Calculated properties

According to DFT-PBE, a neutral Mg-on-Pr antisite in cubic Laves phase Mg2Pr (24-atom simulation cell, Mg-rich chemical potentials) (remark: doubtful) has a defect formation enthalpy ΔH_f of 0.35 eV.